Calculated properties

Within DFT-HSE06, the (110) face of La4As2TeS in Imma, orthorhombic (film thickness 9.2 Å) is found to have a calculated bandgap energy of 0.00 eV.